First-principles data

At the r2SCAN+rVV10 level, RuFe (space group P4/mmm) (remark: doubtful) shows a lowest zone-center optical phonon frequency (negative if imaginary) of 147.1 1/cm.